formula	system	method	remark	stable charge across the gap of InAs [e]
In dangling bond (backed by two As and one O) with added Cl near the interface of HfO2 on In-terminated InAs(001)	0.2 Å into the InAs from interface 1, the upper cation-terminated (001) face of InAs against HfO2	r2SCAN	one site in one model; shallow levels aren't counted; a lower structure may be missing; the passivant also bonds to other atoms	0.00